Computed values

1. bare TiN(100) surface, reaction [C5H7O2]* + Ru(dmbd)(CO)3 → [C5H7O2]Ru(dmbd)(CO)2* + CO (Ru(dmbd)(CO)3 = tricarbonyl(2,3-dimethylbutadiene)ruthenium) at a full inhibitor layer of acetylacetone (enol) (bound by Hacac → C5H7O2* + ½ H2; 3.4 per nm²), less one molecule per cell,, 1.78 nm² periodic slab, gas held at 10 Pa: transition-state theory on r2SCAN+rVV10 (remark: not checked against measurements; from a constrained structure, not a true saddle; its electronic state is in doubt; the final products' energy is unknown; with estimated vibrations) log10 of the net rate per site in s⁻¹ at 150 °C, ignoring competing reactions -29.7, log10 of the net rate per site in s⁻¹ at 250 °C, ignoring competing reactions -24.7, log10 of the net rate per site in s⁻¹ at 350 °C, ignoring competing reactions -21.3